Simulation summary

- Si dangling bond back-bonded to three O atoms near the Si(001)/SiO₂ interface, model 4, 3.3 Å into a-SiO₂ from interface 1, EF = E_VBM(Si), H₂ molecule reference: r²SCAN (remark: one site in one model; not checked against measurements) E_form(q = 0) with respect to the H-passivated site 1.91 eV
- Ru on Zr's site in amorphous Zr41Si11N48, mean over sites: r²SCAN (remark: not checked against measurements; a learned potential made the glass; some hops don't start from their lowest state; some hops differ from the host atom's; sites were chosen for an easy hop of the host's atom) Eb(solute–V_Zr), neighbouring pair, positive for attraction -0.61 eV
- amorphous SiO2 with 4.1 OH per nm², reaction O-H* + MoO2Cl2 → O-MoO2Cl* + HCl at a full inhibitor layer of 1,3-dimethylimidazol-2-ylidene (bound by IMe + H* → C5H9N2*; 0.7 per nm²), 1.45 nm² cell, gas at 10 Pa: transition-state theory on r2SCAN+rVV10 (remark: not checked against measurements; includes a rearrangement of the surface; one patch of a glass that a learned potential made; the slab has a lower form; with estimated vibrations) log10(r_net / s⁻¹) per site at 250 °C, competing reactions neglected 1.0, log10(r_net / s⁻¹) per site at 400 °C, competing reactions neglected 1.5, log10(r_net / s⁻¹) per site at 550 °C, competing reactions neglected 1.2
- otherwise H-covered 4H-SiC(11-20), reaction BH2* → BH* + H* (decomposition of an adsorbed fragment; the group's H moves to a surface C atom that is bonded to its site) at two bonded surface atoms (Si-BH2 and bare C), 1.07 nm² cell: HSE06-D3(BJ)//r2SCAN+rVV10 (remark: not checked against measurements; other bonds change too; the initial surface has a lower form; the surface rearranged as it relaxed) ΔrE -0.10 eV
- gaseous NbBr3, name: niobium tribromide: ωB97X-D3(BJ) harmonic frequency ω_1 (of 6 modes, lowest first) 28 1/cm, harmonic frequency ω_2 (of 6 modes, lowest first) 54 1/cm, harmonic frequency ω_3 (of 6 modes, lowest first) 64 1/cm, harmonic frequency ω_4 (of 6 modes, lowest first) 239 1/cm, harmonic frequency ω_5 (of 6 modes, lowest first) 292 1/cm, harmonic frequency ω_6 (of 6 modes, lowest first) 353 1/cm
- reaction 2 Al(CH3)3(g) + 1/2 [CoCl2]2(g) + H2(g) → Co(s) + 2 Al(CH3)2Cl(g) + 2 CH4(g): ωB97M-V with measured sublimation enthalpies (remark: this method missed its lab check) enthalpy change of the reaction at 298 K -3.86 eV
- single adatom of W at a step of type A (square microfacet) on Ru(0001): transition-state theory on RPBE with PBEsol's prefactor (remark: the same calculation in r2SCAN+rVV10 missed its lab check on barriers; the adatom is metastable, as it's lower once it enters or rearranges the surface) ledge-diffusion hop rate per path along the step bottom at 25 °C 2.6e-07 s⁻¹, ledge-diffusion hop rate per path along the step bottom at 100 °C 0.0018 s⁻¹, ledge-diffusion hop rate per path along the step bottom at 250 °C 42 s⁻¹, ledge-diffusion hop rate per path along the step bottom at 400 °C 11000 s⁻¹
- clean tungsten (110) surface, reaction [C2H3O2]* + Mo(NMe2)4 → NMe2* + [C2H3O2]Mo(NMe2)3* (Mo(NMe2)4 = tetrakis(dimethylamido)molybdenum) at a full inhibitor layer of acetic acid (bound by AcOH → C2H3O2* + ½ H2; 7.4 per nm²), 10 Pa gas pressure, 1.48 nm² cell: transition-state theory on optB88-vdW//r2SCAN+rVV10 (remark: not checked against measurements; from a constrained structure, not a true saddle; the final products' energy is unknown; with estimated vibrations) log10(r_net / s⁻¹) per site at 150 °C, competing reactions neglected -96.1, log10(r_net / s⁻¹) per site at 250 °C, competing reactions neglected -78.9, log10(r_net / s⁻¹) per site at 350 °C, competing reactions neglected -67.2
- Nb(110) with a terrace F density of 7.3 per nm², etch step *NbF3 + *F → NbF4(g) (the Nb is an adatom, and takes F from the terrace), periodic surface cell, 1.23 nm² in area: RPBE//r2SCAN+rVV10 (remark: not checked against measurements; the saddle may be that of another motion) activation energy Ea 0.26 eV, reverse reaction barrier with the products still adsorbed 0.33 eV
- SiH₄ on the GaN(0001) surface with 3/4 ML NH₂ and 1/4 ML NH₃ on the top Ga atoms, adsorbed as the whole molecule, 0.95 per square nanometre: ωB97M-V//r2SCAN+rVV10 (remark: not checked against measurements; the slab has an unscreened polarization field) electronic adsorption energy ΔE_ads, exothermic negative -0.25 eV
- gaseous FeF(CO)2, name: dicarbonylfluoroiron: ωB97M-V//ωB97X-D3(BJ) (remark: spin-contaminated) C-centred 2p character of the orbital holding the additional electron in the structurally relaxed anion 37 %, Fe-centred 3d character of the orbital holding the additional electron in the structurally relaxed anion 37 %, O-centred 2p character of the orbital holding the additional electron in the structurally relaxed anion 20 %, weight of the relaxed anion's excess-electron orbital outside the span of the occupied free-atom shells 5 %, RMS radius of the excess-electron orbital in the relaxed anion 1.7 angstrom
- breakup of surface-bound CH₃O into surface-bound CH₃ and O fragments on (021)-oriented, Si-terminated C49 TiSi₂ (crystal axes chosen so that a < c < b): harmonic transition-state theory on RPBE//rev-vdW-DF2 log10 of the forward rate constant in s⁻¹ at 200 °C -2.3, log10 of the forward rate constant in s⁻¹ at 300 °C 0.4, log10 of the forward rate constant in s⁻¹ at 400 °C 2.3, common logarithm of the rate constant of the back reaction in s⁻¹ per site, at 300 °C and unit coverages -8.9
- gas-phase dissociative electron attachment e⁻ + Si(OMe)2(OEt) → Si(OMe)(OEt) + OCH3⁻: B2GP-PLYP-D3(BJ)//ωB97X-D3(BJ) (remark: not checked against measurements) thermodynamic threshold energy at 0 K 1.36 eV
- amorphous 2:2:1 indium-gallium-zinc oxide, In atom (bonded to 6 O at 2.06 to 2.32 Å), non-defective cell, melt-quench realization 3: HSE06 on r2SCAN geometries (remark: such values missed their lab check, which had only other elements; a learned potential made the glass) ¹¹⁵In NQCC (C_Q) -279 MHz
- an isolated pair of neutral Ti and Hg atoms, lowest electronic state found, spin-unrestricted: scalar-relativistic r2SCAN expectation value of the total spin-squared operator S² at r = 2.2 Å 6.01, expectation value of the total spin-squared operator S² at r = 2.4 Å 6.01, expectation value of the total spin-squared operator S² at r = 2.6 Å 6.01
- N_O in amorphous In-Ga-Zn-O (In:Ga:Zn = 3:2:1), at an O position whose bonds measured 1.86 and 1.95 Å to Ga and 2.15 Å to In before the defect was introduced: HSE (remark: a learned potential made the glass; not checked against measurements, and a related check on crystals missed; a single hole may be bound too weakly; one site in one model) effective Hubbard correlation energy U of the defect 0.20 eV